interstitial oxygen just below the aluminum-terminated (001) surface of θ-phase CuAl$_{2}$, least strongly bound atom of the O adlayer (5.5 nm⁻², 4 per cell), lowest-energy site at a depth of 2.15 to 5 Å, other adatoms remaining on the surface by rev-vdW-DF2 -> Δr$_{max}$ of the host atoms (due to all O in the cell) 0.66 Å, substrate distortion energy E$_{dist}$ per cell from all oxygen atoms combined 0.88 eV
transition state for P penetration into the Sc-terminated ScSi(010) surface, axes c < a < b, 1.7 P atoms/nm², between its most stable site on the surface and that 2.15 to 4.3 Å deep by rev-vdW-DF2 (remark: run without spin, though it may be magnetic; the saddle leads to a state with a displaced host atom) -> max. host atom displacement 1.39 Å, energy cost of distorting the host lattice 2.85 eV
atomic P on the stepped Ru(10-15) surface, 1.0 P atoms/nm², most stable site by rev-vdW-DF2 -> max. host atom displacement 0.10 Å, energy cost of distorting the host lattice 0.19 eV
subsurface interstitial F under the Al-terminated NiAl(100) surface, 1.5 F atoms/nm², most stable site 2.15 to 4.3 Å deep by rev-vdW-DF2 -> max. host atom displacement 0.43 Å, energy cost of distorting the host lattice 1.78 eV
transition state for diffusion of N into the Si/Ti-terminated C54-TiSi2(131) surface, axes a < b < c, the most weakly bound atom of an adsorbed layer of 9.5 N atoms/nm² (7 per cell), with the others left on the surface, between its most stable site on the surface and that up to 2.15 Å deep by rev-vdW-DF2 (remark: the layer reconstructs the surface, and other reconstructions may be lower) -> Δr$_{max}$ of the host atoms (due to all N in the cell) 0.97 Å, substrate distortion energy E$_{dist}$ per cell from all nitrogen atoms combined 2.59 eV
TS geometry for migration of atomic nitrogen into the TiSi(210) surface terminated by both Si and Ti, axes b < c < a, the most weakly bound atom of an adsorbed layer of 5.1 N atoms/nm² (5 per cell), with the others left on the surface, between its most stable site on the surface and that up to 2.15 Å deep by rev-vdW-DF2 -> Δr$_{max}$ of the host atoms (due to all N in the cell) 0.40 Å, substrate distortion energy E$_{dist}$ per cell from all nitrogen atoms combined 1.95 eV
transition state for diffusion of N into the Si-terminated hexagonal MoSi2(10-11) surface, weakest-bound N_ads of 4 per cell (5.6 atoms nm⁻²), between its minimum-energy sites on the surface and in the first 2.15 Å below, coadsorbates staying on the surface by rev-vdW-DF2 (remark: the layer reconstructs the surface, and other reconstructions may be lower; a whole plane shifted sideways, so it may depend on the slab's size; the saddle leads to a state with another adatom moved) -> Δr$_{max}$ of the host atoms (due to all N in the cell) 0.95 Å, substrate distortion energy E$_{dist}$ per cell from all nitrogen atoms combined 2.63 eV
the transition state for diffusion of P into the Co/Si-terminated CoSi2(110) surface, 1.2 P atoms/nm², between its most stable site on the surface and that up to 2.15 Å deep by rev-vdW-DF2 (remark: the saddle leads to a state with a displaced host atom) -> max. host atom displacement 0.45 Å, energy cost of distorting the host lattice 1.49 eV
TS geometry for migration of atomic nitrogen into the NiSi(010) surface terminated by both Ni and Si, axes b < a < c, the most weakly bound atom of an adsorbed layer of 10.4 N atoms/nm² (6 per cell), with the others left on the surface, between its most stable site up to 2.15 Å deep and that 2.15 to 4.3 Å deep by rev-vdW-DF2 (remark: a whole plane shifted sideways, so it may depend on the slab's size) -> Δr$_{max}$ of the host atoms (due to all N in the cell) 1.05 Å, substrate distortion energy E$_{dist}$ per cell from all nitrogen atoms combined 4.61 eV